First-principles data

## Ti4Au2N3 [P-3m1], plane: (0 0 1), along: 1 0 0
DFT (r2SCAN) results
peak shear stress of the perfect crystal on (001) along the a axis: 2.3 GPa
shear strain at peak stress: 4 %